Ir3SnO8 (P2/m), Sn_Ir^0 center (site 2 of 2), 24 atoms per supercell, pure elements as reference by r²SCAN (remark: doubtful: it includes the strain energy of another functional's geometry) => formation energy -1.73 eV
WMoN2 (P3m1), neutral W vacancy (site 1 of 2), 32-atom cell, from the pure elements by revTPSS (remark: doubtful: it includes the strain energy of another functional's geometry) => formation energy 0.60 eV
Li2TaNbO6 (R3), neutral Nb vacancy, 40-atom cell, from the pure elements by LDA => formation energy 18.93 eV
Be2Li (Fd-3m), v_Li^0 center, supercell size: 48 atoms, chemical potential limit: Be-rich by PW91 => formation energy 2.65 eV
SiSn (Cm), neutral Si vacancy (site 2 of 5), 30-atom cell, Sn-rich by GGA-PBEsol => formation energy 1.89 eV
Sc6InN7 (C2/m), neutral In-on-Sc antisite (site 3 of 3), 28-atom cell, from the pure elements by r²SCAN (remark: doubtful: it includes the strain energy of another functional's geometry) => formation energy 4.84 eV
Cd2SSe (P-4m2), neutral Se-on-Cd antisite, 32-atom cell, from the pure elements by PET-OMat-S+D3(BJ) (machine-learned potential) => formation energy 2.66 eV
ordered W0.5Mo0.5S1.25Se0.75 (P3m1), v_Mo^0 center (site 1 of 2), 36 atoms per supercell, pure elements as reference by PBE+D3(BJ) => formation energy 6.78 eV
In3Ga2P3Sb2 (Cm), neutral In-on-Ga antisite (site 1 of 2), 30-atom cell, from the pure elements by revPBE (remark: doubtful: it includes the strain energy of another functional's geometry) => formation energy 0.04 eV
TiNbMoSi6 (P2), v_Mo^0 center, 36 atoms per supercell, pure elements as reference by GGA-PBEsol => formation energy 3.73 eV
ordered In0.5Ga0.5P0.5As0.5 (P3m1), Ga_In^0 center, 36 atoms per supercell, pure elements as reference by LDA (remark: doubtful: it includes the strain energy of another functional's geometry) => formation energy 0.02 eV
WCoSi4 (P4/mmm), neutral Co interstitial, 24-atom cell, from the pure elements by GGA-PBE (remark: doubtful: it includes the strain energy of another functional's geometry) => formation energy -0.38 eV
cubic BAs (F-43m), B_As^0 center, supercell size: 54 atoms, chemical potential limit: B-rich by PET-MAD-S 1.6 (machine-learned potential) => formation energy 2.15 eV
Mo4S2SeTe5 (Pm), neutral Te vacancy (site 4 of 5), 24-atom cell, from the pure elements by LDA (remark: doubtful: it includes the strain energy of another functional's geometry) => formation energy 2.80 eV
ordered Hf0.5Zr0.25Ti0.25O2 (I-42m), Zr_Hf^0 center, 24 atoms per supercell, pure elements as reference by SevenNet-0 (machine-learned potential) => formation energy 0.61 eV
ordered W0.5Mo0.5 (Cmme), N_i^0 center, biaxial ε_∥ = -1.6% in (001) ({110} in cubic indices), 36 atoms/cell, W-rich chemical potentials by r²SCAN (remark: doubtful: it includes the strain energy of another functional's geometry) => formation energy 1.50 eV